Simulation summary

formula	space group	case	method	remark	electron affinity [eV]
Ti₂Hf₃S₅Se₅	Cm	2D sheet, 1 monolayer	r²SCAN+D3(BJ)	-	5.49
(11-20)-oriented Ca₂RaAs₂ surface	P-3m1	t_film = 12.2 Å	vdW-DF-cx	-	2.86
(11-20)-oriented TiSrSb₂ surface	R-3m	t_film = 4.1 Å	r2SCAN	-	3.40
LaAcS₄	-	(010)-oriented film, about 8 Å thick, orientation given in the ordered crystal's axes, with yttrium in place of the outermost actinium	HISS	-	2.84
Sc3AuO6	P-1	(100) surface, 9.6 Å film	HSE06	-	2.89
(0 1 0)-oriented La₄N₂SSe₂ surface	C2/m	t_film = 4.0 Å	PBEsol	-	2.03
HfSe₃	-	substitutional S impurity at the Se site (3-fold site) in a sheet, site fraction 1/48	r2SCAN	-	4.78
InScS₃	-	neutral S vacancy defect (next to 1 In and 2 Sc) in a sheet, periodic cell with 20 atoms	PBEsol	doubtful	4.68
(1 0 0)-oriented HgC₄N₂H₄Br₂ surface	C2/m	t_film = 6.0 Å	PBEsol	-	4.00
(10-10)-oriented BiInCs₂I₆ surface	R-3	t_film = 7.7 Å	BEEF-vdW	-	4.03
BSe	-	C substituting for B in a sheet, 1 in 32	HSE03	-	3.13
(1 0 0)-oriented ZnHg₂CdS₄ surface	I-42m	t_film = 8.6 Å	LDA	-	5.26